Me-amd* → CH3NC(CH3)NCH2* + H* on Al/Ru-terminated RuAl(110), Me-amd: N,N'-dimethylacetamidinate by harmonic transition-state theory on rev-vdW-DF2 (remark: this method missed its lab check on barriers) => log10(k_f/s⁻¹) at 200 °C 8.5, log10(k_f/s⁻¹) at 300 °C 9.2, log10(k_f/s⁻¹) at 400 °C 9.7, log10(k_rev/s⁻¹) at 300 °C, per site at unit coverages 4.0
wurtzite AlN (P63mc), C on N's site next to Zn on Al's site, charge -1, spin 1/2, about C3v symmetry, nucleus: Al with 4 N at 1.85 to 1.90 Å, 3.74 Å from the atom with the most spin, mean of 6 alike by HSE06 hybrid DFT (remark: the isotropic part lacks core polarization) => ²⁷Al Fermi contact coupling A_iso -1.21 MHz, axial part b of the aluminum-27 hyperfine interaction (A∥ = A_iso + 2b) 0.32 MHz
hexagonal beryllium (P6_3/mmc), under uniaxial tension along [10-10], all other stress components relaxed by r2SCAN meta-GGA (remark: this method missed its lab check) => ideal strength in tension (first peak of the true stress vs. strain curve) 32.7 GPa, σ_ideal/E 0.101
short-circuited Ru(0001)/Pca2_1-HfO2(111)/Ru(0001) heterostructure, 6 cation planes thick, hcp Ru strained to fit the film, abrupt single-domain model, polarization counted from cubic fluorite, polarized from bottom to top, with one O vacancy just under cation plane 2 from the bottom (by its place in the cubic fluorite), on a site that is threefold in the bulk, one per 45 Å², neutral cell by PBEsol with a finer k-mesh on r2SCAN+rVV10 geometries (remark: not checked against measurements; includes a local reversal of the film's polarization; the defect may be spread over several sites; includes a slide or shear of the stack) => uncorrected vacancy formation energy referenced to O2 at 0 K 4.85 eV
hydroxylated (101) surface of α-cristobalite SiO2, 4.9 OH nm⁻², all single silanols, reaction O-WCl4* + ZnEt2 → O-WEtCl3* + ZnEtCl (ligand swap with a co-reactant; following O-H* + WCl5 → O-WCl4* + HCl; the grafted W is bonded to one O and one OH of the surface), surface cell area 1.63 nm² by rev-vdW-DF2//r2SCAN+rVV10 (remark: not checked against measurements) => energy of adsorption before reaction, with negative values for bound states -0.64 eV, reaction energy ΔE, separated reactants → separated products -0.56 eV, reaction energy at the most stable site found, from separated reactants to separated products -0.63 eV, reaction energy from separated reactants to adsorbed products, before desorption -1.25 eV, desorption energy of the gaseous product 0.69 eV
silicon-I, Na_i–Zn_Si pair, charge 0, spin 1/2, about Cs symmetry, nucleus: Si with 3 Si at 2.33 to 2.40 Å, 1 Zn at 2.45 Å and 1 Na at 2.73 Å, 4.02 Å from the atom with the most spin, mean of 2 alike by PBEsol on HSE06 geometries (remark: probably depends on the cell's size) => site spin magnetisation (Voronoi-cell integration) 0.025 electrons
monoclinic ordered Sc0.125Al0.875N (Cm), point defect Sr_Al, ordered alloy, Wyckoff position 2a, neighbors: 4 N, mean distance 1.91 Å, optimal growth conditions for incorporation on this site, element-referenced chemical potentials Sr: -0.75 eV, Al: -2.23 eV by r2SCAN with HSE06 band edges + a polaron self-interaction correction (remark: the host itself is unstable; the chemical potentials are unsure; not converged with the cell's size; not checked against measurements) => formation energy E_f of the defect with charge 0 for a Fermi level at the top of the valence band 3.48 eV
a-C:H (36 at.% H, C96H54), reaction C-C + HBr → C-Br + H-C of one molecule with one C-C bond, minimum over the sampled bonds of this type by r2SCAN+rVV10 (remark: this method missed its lab check on reaction energies; the glass is a bond-switching model; the search may have missed a lower form) => ΔE_rxn (vs. free molecule + empty glass, negative = favourable) -1.05 eV
gaseous AsCl2(NiPr2), name: dichloro(diisopropylamino)arsine by r2SCAN-D4//ωB97X-D3(BJ) (remark: not checked against measurements; the ion is at best metastable) => adiabatic ionization potential 7.73 eV
unsupported 6-cation-layer (100) slab cleaved from ferroelectric o-HfO2 (Pca21), polar axis along c, 2 NH3 adsorbed on each surface per 25 Å² cell by HSE06 on r2SCAN+rVV10 geometries (remark: not checked against measurements; the bare film is only metastable; it may have no barrier to the lower form; only metastable) => energy of adsorption on the initially bare film, per NH3 (negative when energetically favoured) -0.728 eV
Ti2AlN (P63/mmc), Be migration by the vacancy mechanism, on Al's site, paired with a vacancy of Al by r2SCAN meta-GGA (remark: not checked against measurements; activation energies built on it missed their lab check) => in-plane migration barrier, (001) plane 0.79 eV, highest saddle-point energy for solute jumps, relative to the most stable solute–vacancy pair 0.76 eV
second intermediate in the aqueous cleavage of the Si-O bond of Si(CH3)F2-OSiH3 (a cluster model of a low-k organosilicate) by HF with H3O⁺, 3 further explicit waters, etchant at 1 mol/L, its parts already together, associative path; at this point: adduct by B3LYP-D4/C-PCM => length of the Si–O bond to the leaving group 1.992 Å
ordered Hf0.5Zr0.5O2 (Pc), O_i–W_Hf pair, polar orthorhombic phase, Hf and Zr in alternate (001) planes, charge +2, at a 3-fold site of O, C1 symmetry, local vibrational mode: the only one, mainly a stretch of O-O by r2SCAN meta-GGA (remark: its lab check passed, but had no case like this) => change in harmonic vibrational frequency upon ¹⁸O labeling of the ¹⁶O atom of the defect -21.6 1/cm, harmonic mode shift Δν upon ¹⁸O labeling of one ¹⁶O site 1.44 Å away from the defect O -30.1 1/cm
non-crystalline In–Ga–Zn oxide with [In]:[Ga]:[Zn] = 4:1:1, O atom (bonded to 2 In and 2 Ga; 3.98 Å from the defect) at two interstitial H from a split H2 (charge 0; as one H on metal and a hydroxyl; the metals nearest to either H are In at 1.8 Å, In at 2.6 Å, In at 2.6 Å, In at 2.6 Å and In at 2.7 Å) by r2SCAN meta-GGA (remark: such values missed their lab check; a learned potential made the glass) => C_Q (e²qQ/h) of ¹⁷O 2.90 MHz, asymmetry parameter η of the electric field gradient tensor 0.61
α-aluminum oxide (R-3c), point defect Pt_Al, charge -1, spin 1, about C3 symmetry, nucleus: Al with 6 O at 1.89 to 1.95 Å, 2.71 Å from the atom with the most spin by r2SCAN on HSE06 geometries (remark: the isotropic part lacks core polarization) => ²⁷Al Fermi contact coupling A_iso -3.45 MHz, axial part b of the aluminum-27 hyperfine interaction (A∥ = A_iso + 2b) 0.67 MHz
am-In2O3, In atom (bonded to 6 O; 2.37 Å from the defect) at an O vacancy holding one H (charge +1; as H on metal; the missing O was bonded to 4 In; nearest metals In at 2.3 Å, In at 2.4 Å, In at 2.5 Å, In at 2.5 Å and In at 3.0 Å) by HSE06 on r2SCAN geometries (remark: such values missed their lab check, which had only other elements; a learned potential made the glass; the sign means little, as η is near 1) => ¹¹⁵In C_Q 102 MHz
a free-standing (101) film of 8 cation layers cut from polar orthorhombic (Pca21) ZrO2, polar axis c, 1×2 cell, with 3 × (OH⁻ added on the positive face and H⁺ added on the negative face) per 74 Å² cell by PBEsol on r2SCAN+rVV10 geometries (remark: not checked against measurements; includes the effect of the field from its faces' net charge; the bare film is only metastable) => H2O uptake energy of the bare film, normalised to the number of charge pairs placed on its faces (negative if favourable) -2.378 eV
cubic niobium monocarbide (Fm-3m), under (110)[1-10] shear, all other stress components relaxed by r2SCAN meta-GGA => strain normal to the shear plane at 1.4% shear strain 0.0 %, strain normal to the shear plane at 3.5% shear strain 0.2 %, strain normal to the shear plane at 7% shear strain 0.7 %
oxygen interstitial defect in amorphous In-Ga-Zn oxide of metal composition In:Ga:Zn = 2:3:1, site hosting a peroxo group at defect charge 0, one O neighboring Ga at 1.97 Å and In at 2.33 and 2.57 Å, its partner In at 2.28 and 2.43 Å, Fermi level at the bottom of the conduction band, with respect to 1/2 O2 by HISS (remark: a learned potential made the glass; not checked against measurements, and a related check on crystals missed; a single hole may be bound too weakly; one site in one model) => formation energy in charge state -1 -0.51 eV
non-crystalline In–Ga–Zn oxide with [In]:[Ga]:[Zn] = 2:1:3, O atom (bonded to 3 In and 1 Zn; 2.74 Å from the defect) at an O vacancy holding one H (charge +1; as H on metal; the missing O was bonded to 2 In and 2 Zn; nearest metals Zn at 1.8 Å, In at 2.0 Å, In at 2.5 Å, Zn at 2.7 Å and In at 3.5 Å) by r2SCAN meta-GGA (remark: not checked against measurements; a learned potential made the glass; without the cell's charged background, about 0.2 eV higher per unit of positive charge; with the core hole its sign may differ) => ΔE_B(O 1s, initial state) with respect to the pristine-film O average 0.36 eV, initial-state ΔBE(O 1s) vs. the same atom without the defect 0.28 eV
W substituting for Si at the coincidence interface of tetragonal MoSi2(110) with Ti-terminated TiN(111), 1 solute per 0.71 nm², 4:9 surface unit cell match, twist angle 0.1°, TiN strain 0.9% and 0.6% by DFT (PBEsol) (remark: not checked against measurements; an idealized interface, with no sites tried inside the TiN) => solute segregation energy to the energetically preferred site from a substitutional site in bulk MoSi2 (negative if bound) -1.97 eV
the gas-phase protolysis BI(CH3)2 + HI → BI2CH3 + CH4 by r2SCAN-D4//ωB97X-D3(BJ) => heat of reaction ΔH at 298 K -51.6 kJ/mol
interstitial F near the interface of amorphous Al2O3 on amorphous InGaZnO4, 6.3 Å into the amorphous InGaZnO4 from interface 2, bonded to 2 In at charge +1, bonded to 2 In + 1 Zn at charge -1, Fermi level at the VBM of amorphous InGaZnO4, against F2 molecules by HSE06 hybrid DFT (remark: one site in one model; includes a wider rearrangement of the stack; the defect moves or rebonds away from this site; not converged with the cell's size; its depth differs with its charge; not checked against measurements) => defect formation energy in charge state -1 -0.10 eV
am-Ga2O3, O atom (bonded to 3 Ga; 3.63 Å from the defect) at interstitial H (charge +1; as a hydroxyl; nearest metals Ga at 2.4 Å, Ga at 2.5 Å, Ga at 2.7 Å, Ga at 3.0 Å and Ga at 3.5 Å) by r2SCAN meta-GGA (remark: such values missed their lab check; a learned potential made the glass; includes a lasting rearrangement of the glass) => C_Q (e²qQ/h) of ¹⁷O 5.37 MHz, asymmetry parameter η of the electric field gradient tensor 0.28